{"compound": "In2Al2PN3", "space_group": "P3m1", "method": "HSE06", "calculated band gap [eV]": 0.00}
{"compound": "orthorhombic TaNbPd3 intermetallic", "space_group": "Cmcm, No. 63", "method": "r2SCAN", "density [g/cm³]": 12.40, "mean distance to the nearest neighbour [Å]": 2.784, "lattice constant a [Å]": 3.990, "lattice constant b [Å]": 19.94, "lattice constant c [Å]": 3.993, "mean distance from the Pd site to its 12 nearest neighbours [Å]": 2.825}
{"compound": "orthorhombic silicon ditelluride", "space_group": "Ibam, No. 72", "system": "under 6 GPa", "measured": "SiTe2 (phase not stated) at ambient pressure: density 4.39 g/cm³", "method": "r²SCAN+D3(BJ)", "density [g/cm³]": 5.885, "mean distance to the nearest neighbour [Å]": 2.512, "mean distance from the Te site to its 2 nearest neighbours [Å]": 2.512}
{"compound": "tetragonal Zr2RuIn intermetallic", "space_group": "P4/mmm, No. 123", "method": "PET-MAD-S 1.6 (machine-learned potential)", "formation energy [eV per atom]": -0.47}
{"compound": "rhombohedral cobalt platinum silicide (Co3PtSi4)", "space_group": "R3, No. 146", "method": "MS2", "density of states within about 0.2 eV of the Fermi level [states/eV per atom]": 0.437}
{"compound": "orthorhombic cobalt monoboride", "space_group": "Pnma, No. 62", "system": "+1.5% shear deformation between [001] and [010]", "measured": "unstrained CoB (Pnma): band gap 0 eV (a metal, no gap)", "method": "WC", "calculated band gap [eV]": 0.00}
{"compound": "hexagonal PtNi5 intermetallic", "space_group": "P-6m2, No. 187", "system": "(0001) biaxial strain, ε = +1.5%", "method": "HSEsol", "remark": "doubtful", "energy relative to the unstrained cell [meV/atom]": 5.502, "mean in-plane stress, positive in tension [GPa]": 5.394}
{"compound": "hexagonal Ti3Cu4Ga2 intermetallic", "space_group": "P-62m, No. 189", "method": "optB88-vdW", "formation energy [eV per atom]": -0.23}
{"compound": "rhombohedral MoSiC2", "space_group": "R3m, No. 160", "method": "PET-OMAD-S (machine-learned potential)", "lowest optical phonon at the zone centre (negative if imaginary) [cm⁻¹]": 147.1}
{"compound": "rhombohedral lithium rhodium fluoride (LiRhF6)", "space_group": "R-3, No. 148", "method": "PBEsol", "formation energy [eV per atom]": -1.83}
{"compound": "hexagonal Ti2PtCuAl2 intermetallic", "space_group": "P-6m2, No. 187", "method": "r²SCAN+SOC", "density of states within about 0.2 eV of the Fermi level [states/eV per atom]": 0.811}
{"compound": "triclinic ordered Ba1.5Sr0.5N2Br", "space_group": "P1, No. 1", "method": "r2SCAN", "lowest optical phonon at the zone centre (negative if imaginary) [cm⁻¹]": 61.20}
{"compound": "orthorhombic Ag2PbSe2Te", "space_group": "Cmc21, No. 36", "method": "r2SCAN", "remark": "without LO-TO splitting", "highest zone-center phonon [cm⁻¹]": 192}
{"compound": "orthorhombic ordered Cs0.5Rb0.5Te", "space_group": "Pmc21, No. 26", "system": "(001) biaxial strain, ε = +2%", "method": "r2SCAN", "volume [Å³ per atom]": 44.5}
{"compound": "orthorhombic PbGe3Si", "space_group": "Imm2, No. 44", "system": "lattice parameters set to SnGe3Si values", "method": "PBEsol", "calculated band gap [eV]": 0.00}
{"compound": "trigonal magnesium aluminum silicide (MgAl2Si2)", "space_group": "P-3m1, No. 164", "method": "HSE06", "volume [Å³ per atom]": 19.0}
{"compound": "orthorhombic WRuCoNi intermetallic", "space_group": "Pmmm, No. 47", "system": "(001) biaxial strain, ε∥ = +3%, ε⊥ = 0", "method": "r2SCAN", "remark": "without LO-TO splitting", "highest zone-center phonon [cm⁻¹]": 237}
{"compound": "trigonal PdAuNiSn2 intermetallic", "space_group": "P3m1, No. 156", "system": "(10-10) biaxial strain, ε = +1%", "method": "MACE-MPA-0 (machine-learned potential)", "remark": "without LO-TO splitting", "highest zone-center phonon [cm⁻¹]": 193}
{"compound": "monoclinic ordered CsRb0.5K0.5ClF", "space_group": "P2/m, No. 10", "method": "r²SCAN+D3(BJ)", "highest zone-centre vibration of the computed cell [cm⁻¹]": 214.0}
{"compound": "tetragonal GeSi2", "space_group": "I41/amd, No. 141", "method": "PBEsol", "volume [Å³ per atom]": 20.8}
{"compound": "orthorhombic Al2NP", "space_group": "Pmn21, No. 31", "system": "under 3 GPa", "method": "PBEsol", "volume [Å³ per atom]": 14.2}
{"compound": "rhombohedral ordered Mg0.8Zn0.2Se", "space_group": "R3m, No. 160", "system": "under uniaxial strain of +1.5% in the [1-100] direction", "method": "mBJ", "calculated smallest direct gap [eV]": 3.182}
{"compound": "TiNbNi2Zn2", "space_group": "P-3m1", "method": "PBEsol", "calculated band gap [eV]": 0.00}
{"compound": "hexagonal ZrPtGa intermetallic", "space_group": "P63/mmc, No. 194", "system": "under uniaxial strain of +0.75% in the [11-20] direction", "method": "r2SCAN", "lowest optical phonon at the zone centre (negative if imaginary) [cm⁻¹]": 44.50}